{"compound": "BGO (bismuth germanate)", "system": "Cr(Bi), 1 out of 8", "method": "SCAN", "calculated largest eigenvalue gap in the neighborhood of the Fermi level [eV]": 2.990, "calculated highest occupied to lowest unoccupied eigenvalue gap [eV]": 2.990, "expt.": "undoped Bi4Ge3O12 (eulytite, I-43d): band gap = 4.1 eV (298 K, approximate value)"}
{"compound": "LaYOs4", "space_group": "F-43m", "system": "neutral La vacancy, 48-atom cell, from the pure elements", "method": "PBEsol", "formation enthalpy [eV]": 3.61}
{"compound": "Mo1 Si10 W4(100) surface", "space_group": "C2/m", "system": "t_film = 8.3 Å", "method": "r²SCAN", "average nearest-neighbor distance [Å]": 2.545, "slab thickness between the outermost nuclei [Å]": 7.865, "minimum interatomic distance [Å]": 2.503}
{"compound": "TiTaMo4", "space_group": "Cmmm", "system": "(010) surface, 14.3 Å film", "method": "r²SCAN", "work function φ [eV]": 3.92}